First-principles data

We ran r²SCAN on HfMnPtRh [F-43m] and found that its volume is 16 Å³/atom.